Simulation summary

Crystal & Case & Functional & Remark & Result \\
\hline
amorphous Ga-Zn oxide (Ga:Zn = 2:1) & O atom (bonded to 2 Ga and 1 Zn; 3.14 Å from the defect) at interstitial H (charge -1; as a hydroxyl; nearest metals Ga at 2.4 Å, Ga at 2.6 Å, Ga at 2.9 Å, Zn at 3.0 Å and Ga at 3.1 Å) & r²SCAN & such values missed their lab check; a learned potential made the glass; metals trap two of the electrons & ¹⁷O quadrupolar coupling constant C_Q -2.81 MHz; quadrupolar asymmetry parameter ηQ 0.78 \\
amorphous In-Ga oxide (In:Ga = 1:1) & O atom (bonded to 2 In and 2 Ga; 3.98 Å from the defect) at interstitial H (charge -1; as a hydroxyl; nearest metals Ga at 2.3 Å, In at 2.6 Å, In at 2.7 Å, Ga at 2.7 Å and Ga at 2.7 Å) & r²SCAN & such values missed their lab check; a learned potential made the glass; metals trap two of the electrons, and in HSE06 such forms are almost never as stable as charge +1; includes a lasting rearrangement of the glass & ¹⁷O quadrupolar coupling constant C_Q -1.83 MHz; quadrupolar asymmetry parameter ηQ 0.89 \\
amorphous In-Ga-Zn oxide (In:Ga:Zn = 1:3:6) & O atom (of a hydroxyl; neighbours Zn at 1.95 Å (which has 4 O), Zn at 2.02 Å (4 O), Zn at 2.30 Å (5 O); H at 0.974 Å; 0.97 Å from the defect) at interstitial H (charge -1; as a hydroxyl; nearest metals Zn at 2.6 Å, Zn at 2.6 Å, Zn at 2.6 Å, Ga at 2.7 Å and Zn at 2.7 Å) & HSE06 on r2SCAN geometries & such values missed their lab check; a learned potential made the glass; metals trap two of the electrons, and in HSE06 such forms are almost never as stable as charge +1; includes a lasting rearrangement of the glass & ¹⁷O quadrupolar coupling constant C_Q -5.17 MHz; quadrupolar asymmetry parameter ηQ 0.62 \\
amorphous gallium zinc oxide with an atomic Ga:Zn ratio of 1:5 & O atom (bonded to 1 Ga and 2 Zn; 2.72 Å from the defect) at an O vacancy (charge 0; the missing O was bonded to 1 Ga and 3 Zn; nearest metals Zn at 1.4 Å, Zn at 1.8 Å, Zn at 1.9 Å, Ga at 3.0 Å and Zn at 3.4 Å) & HSE06 on r2SCAN geometries & such values missed their lab check; a learned potential made the glass; includes a lasting rearrangement of the glass & ¹⁷O quadrupolar coupling constant C_Q 3.34 MHz \\
amorphous indium zinc oxide with an atomic In:Zn ratio of 1:3 & O atom (bonded to 4 Zn; 2.52 Å from the defect) at interstitial H (charge -1; as a hydroxyl; nearest metals Zn at 2.2 Å, Zn at 2.4 Å, Zn at 2.5 Å, Zn at 2.5 Å and Zn at 2.6 Å) & r²SCAN & such values missed their lab check; a learned potential made the glass; it may ionize in a larger cell; metals trap two of the electrons, and in HSE06 such forms are almost never as stable as charge +1 & ¹⁷O quadrupolar coupling constant C_Q 3.19 MHz; quadrupolar asymmetry parameter ηQ 0.61 \\
amorphous indium gallium oxide with an atomic In:Ga ratio of 2:1 & O atom (bonded to 3 In and 1 Ga; to 3 In without the defect; 2.63 Å from the defect) at interstitial H (charge -1; as H on metal; nearest metals In at 1.8 Å, In at 2.0 Å, Ga at 2.7 Å, In at 3.5 Å and In at 3.6 Å) & LAK on r2SCAN geometries & such values missed their lab check; a learned potential made the glass; usually not the lowest form at this charge; includes a lasting rearrangement of the glass & ¹⁷O quadrupolar coupling constant C_Q 2.53 MHz \\
a-In–Ga–Zn–O with cation ratio In:Ga:Zn = 3:1:2 & O atom (bonded to 2 In, 1 Ga and 1 Zn; 3.82 Å from the defect) at interstitial H (charge -1; as a hydroxyl; nearest metals Zn at 2.6 Å, In at 2.8 Å, Ga at 2.8 Å, In at 2.8 Å and Zn at 2.9 Å) & r²SCAN & such values missed their lab check; a learned potential made the glass; it may ionize in a larger cell; metals trap two of the electrons, and in HSE06 such forms are almost never as stable as charge +1 & ¹⁷O quadrupolar coupling constant C_Q 4.45 MHz; quadrupolar asymmetry parameter ηQ 0.65 \\
amorphous indium gallium oxide with an atomic In:Ga ratio of 1:2 & O atom (bonded to 3 In; 3.99 Å from the defect) at interstitial H (charge +1; as a hydroxyl; nearest metals Ga at 2.4 Å, In at 2.8 Å, Ga at 2.8 Å, In at 3.0 Å and Ga at 3.1 Å) & LAK on r2SCAN geometries & such values missed their lab check; a learned potential made the glass & ¹⁷O quadrupolar coupling constant C_Q 5.10 MHz \\